DFT results

Calculations on the (11$\bar{2}$0) face of trigonal Bi1 Ca1 I6 K1 (P312, #149) (t$_{film}$ = 3.9 Å) with HSE06 yield a computed lowest direct band-gap energy E$_{dir}$ of 2.965 eV.